{"formula": "β-Ga₂O₃", "case": "calcium–nitrogen complex (Ca_Ga–N_O), charge +3, spin 1/2, on the O site with 3 Ga at a mean 1.91 Å and the Ga site with 6 O at a mean 2.00 Å, about C1 symmetry, nucleus: O with 1 N at 1.36 Å and 2 Ga at 2.02 to 2.15 Å, 1.36 Å from the atom with the most spin", "xc": "r2SCAN on HSE06 geometries", "remark": "the sign means little, as η is near 1", "¹⁷O quadrupolar coupling constant CQ [MHz]": -12.0}
{"formula": "reaction [La(C₆H₆O₇)(H₂O)₇]⁺ ⇌ [La(C₆H₅O₇)(H₂O)₆] + H₂O + H⁺ in aqueous solution", "case": "ligand, in any protonation state: citrate", "xc": "ωB97M-V/SMD//B3LYP-D4 with no outer waters and a literature proton hydration energy", "remark": "this method missed its lab check; the method's mean absolute error on like measurements is 4.1 log units", "acid dissociation constant (pKa) at 25 °C": 0.5, "ΔG° of reaction at 25 °C [kJ mol⁻¹]": 2.7}
{"formula": "zinc-blende InP", "sg": "F-43m", "case": "Si on In's site next to interstitial H, charge +1, spin 1/2, about C3v symmetry, nucleus: P with 1 Si at 2.27 Å and 3 In at 2.60 to 2.64 Å, 4.43 Å from the atom with the most spin, mean of 3 alike", "xc": "DD-PBE0 on HSE06 geometries", "remark": "this charge is never the stable one; the isotropic part lacks core polarization", "A_iso(³¹P) [MHz]": 27.6, "anisotropic part of the ³¹P hyperfine tensor, (A∥ − a_iso)/2 [MHz]": 11.1}
{"formula": "amorphous Al₂O₃ film on amorphous InGaZn₄O₇", "case": "Ga atom (bonded to 3 O at 1.87 to 1.91 Å and 1 N at 1.90 Å; bonded to the added N; 2.6 Å into the amorphous InGaZn4O7 from the interface) at an O vacancy with added N (charge -1; 0.9 Å into the amorphous InGaZn4O7 from the interface) in a stack", "xc": "HSE06 ΔSCF", "remark": "atoms' shifts narrowly missed their lab check; one small model of the interface", "Ga 2p core-level shift relative to the same atom in the defect-free structure [eV]": -0.90}